{"formula": "CoGe₂PdPt₆Si₂", "sg": "Pm", "case": "1 + 1 superlattice", "xc": "PBEsol", "computed band-gap energy [eV]": 0.00}
{"formula": "Ba₂BrClH₂O₂", "sg": "P3m1", "case": "1 + 1 superlattice", "xc": "HSE06", "computed band-gap energy [eV]": 5.88}
{"formula": "Mo₂NbSi₂Zr", "sg": "Pmn2₁", "xc": "HSE06", "computed band-gap energy [eV]": 0.00}
{"formula": "Pt₂SiSnSr", "sg": "P4/nmm", "xc": "r²SCAN", "computed band-gap energy [eV]": 0.00}
{"formula": "AlCa₂La₂Zn₂", "sg": "R3̄m", "case": "2 + 2 superlattice", "xc": "r2SCAN+SOC", "computed band-gap energy [eV]": 0.00}
{"formula": "perovskite-type RbNbO3", "sg": "Amm2", "xc": "GW (G0W0 from r2SCAN)", "computed band-gap energy [eV]": 4.24}
{"formula": "Al₂NiSc", "sg": "Cmcm", "xc": "PBEsol", "computed band-gap energy [eV]": 0.00}
{"formula": "Mg₅Y", "sg": "Cmmm", "xc": "WC", "computed band-gap energy [eV]": 0.00}
{"formula": "K₂NbO₆Ta", "sg": "R3m", "case": "1 + 1 superlattice", "experiment": "KTa0.5Nb0.5O3 (alloy): band gap = 3.6 eV", "xc": "HSE06", "remark": "doubtful: two programs disagree under PBEsol", "computed band-gap energy [eV]": 3.58}
{"formula": "BiInTe₂", "sg": "R3̄m", "xc": "HSE06", "computed band-gap energy [eV]": 0.00}
{"formula": "As₂Ge₂K₄PSbSn₂", "sg": "Pm", "case": "2 + 2 superlattice", "xc": "HSE06", "computed band-gap energy [eV]": 0.63}
{"formula": "Ga₂VZn", "sg": "I4̄m2", "xc": "HSE06", "computed band-gap energy [eV]": 0.00}